Q: What does r²SCAN+rVV10 give for the etch step *GaF2 + *O + HF(g) + H2O(g) → *GaF2-F + *O-H + H2O(g) (HF splitting its H-F bond over GaF2 and O, with H2O as the proton's relay) on fluorinated β-Ga2O3(010), with 2.9 terminal F and 8.7 bridging F per nm² (at a site with one Ga that starts bonded to F at 1.75, F at 1.99, O at 1.87, O at 1.87 and O at 2.05 Å, 1.37 nm² cell) (remark: the surface is metastable, as it has a lower form)?
A: The interatomic distance between the newly bonded Ga and F atoms in the product is 1.79 angstrom and the interatomic distance between the newly bonded O and H atoms in the product is 0.98 angstrom.